First-principles data

Crystal	Symmetry	Functional	Result
cubic Pu₃CSb	No. 221	DFT-r2SCAN	local magnetic moment on Pu 4.62 μB; local magnetic moment on C -0.45 μB; local magnetic moment on Sb -0.17 μB
rhombohedral Mn(H₂PO₂)₂	No. 148	DFT-r2SCAN	volume per atom 15 Å^3/atom
cubic Cu₄AgSn	No. 216	DFT-r2SCAN	K0 124 GPa
MnIn2Se2S2	R3m	r2SCAN+rVV10	logarithmic derivative of the magnetic moment with respect to volume 0.15; K 49.3 GPa
triclinic BaAg₂SiSe₃S	No. 1	DFT-HSE06	calculated band gap Eg 1.4 eV
trigonal InCrSnCl₆	No. 149	DFT-HSE06	maximum magnitude of the atomic-sphere moment μ(Cr) 2.78 μB
SrLaMnTiO6	P1	r2SCAN+U	shear modulus 76.8 GPa; E 199 GPa; lateral contraction ratio ν 0.30; ρ 5.84 g/cc; K 162 GPa; universal anisotropy 0.28
trigonal NaLi₂CeSb₂	No. 164	DFT-r2SCAN	magnitude of ms(Ce) with SOC 1.05 μB
CaCo9Si4	I4/mcm	DFT-r2SCAN	density of states at the Fermi energy 0.37 per eV per atom
trigonal LiCdScCl₆	No. 163	DFT-r2SCAN	volume per atom 23 Å^3/atom
tetragonal BaLa₂Sc₂O₇	No. 136	DFT-r2SCAN	3d-projected electron count per Sc site in the occupied bands 1.2; occupied Sc 3d band center relative to the valence band maximum -2.05 eV; 2p-projected electron count per O site in the occupied bands 5.0; occupied O 2p band center relative to the valence band maximum -1.43 eV
monoclinic KCoIrSe₃	No. 11	DFT-HSE06	calculated Eg (direct) 2.00 eV; calculated Eg^SOC 1.87 eV
triclinic Hf₆RuN	No. 2	DFT-r2SCAN	N quadrupolar coupling constant CQ (absolute value) 0.820 MHz; highest zero-field quadrupole resonance frequency of the N nuclei 0.779 MHz
tetragonal Y₅AsTe₄	No. 139	r2SCAN+rVV10	L* 53; CIE a* 4; b* -4; colour coordinate C* (CIELAB) 5
orthorhombic Na₅CuF₈	No. 65	r2SCAN shifted to the HSE06 gap	long-wavelength refractive index 1.40; high-frequency dielectric constant ε∞ 1.97; n at 589 nm 1.43; birefringence Δn at long wavelengths 0.017; birefringence (λ = 589 nm) 0.021; V-number 24
monoclinic LaRhGe	No. 14	DFT-r2SCAN	avg. Im ε_inter for λ from 800 to 2500 nm 27